Ag$_3$Sb [Cmcm, no. 63], element: Sb
functional: r²SCAN
isomer shift range δ$_{max}$ − δ$_{min}$ over the ¹²¹Sb sites: 0.00 mm/s
¹²¹Sb Mössbauer quadrupole coupling: 0.07 mm/s